We ran r²SCAN on CoHf3Si3 (space group C2/m) and found that its formation energy is -0.85 eV/atom. We ran r²SCAN on GeLiSe2 (space group P-1) and found that its formation energy is -0.74 eV/atom. We ran r²SCAN on Ge6Mn6U (space group Immm) and found that its formation energy is -0.20 eV/atom. When ordered Sr0.5Ca0.5Al2 (space group F-43m) is calculated with r²SCAN, the formation energy is -0.31 eV/atom. When In5P3S3 (space group Cm) is calculated with r2SCAN+rVV10, the formation energy is -0.50 eV/atom. When HfTaRe2 (space group Fm-3m) is calculated with r²SCAN, the formation energy is -0.44 eV/atom. We ran r2SCAN+rVV10 on In(SeO3)(OH) (space group P-1) and found that its formation energy is -1.31 eV/atom. We ran r²SCAN on half-Heusler NiSbSc and found that its formation energy is -0.99 eV/atom. We ran r2SCAN+rVV10 on Hf2O5Se2Y2 (space group I4/mmm) and found that its formation energy is -3.35 eV/atom. We ran r2SCAN+rVV10 on CrNi2S4 (space group Imma) and found that its formation energy is -0.69 eV/atom. We ran r²SCAN on Ag4Cd3Sn (space group Pmma) and found that its formation energy is -0.01 eV/atom. When strontium gallate (space group P21/c) is calculated with r²SCAN, the formation energy is -2.46 eV/atom.